Compound  Space group  System  Theory  Remark  Relaxed ΔW_sep per Zn atom (bulk-to-surface E_seg, negative if embrittling) [eV]  Relative shift of the relaxed separation work from the pure-crystal value [%]
copper (Cu)  Fm3̄m  cleavage through a sheet of Zn on Cu sites in the (100) plane, 3.92 Zn per nm² or 1 per 4 primitive cells of the plane, neutral cell, cut between atomic planes 1.79 Å apart  RPBE on rescaled r²SCAN geometries  the same calculation in r2SCAN missed its lab check  -0.23  -5.6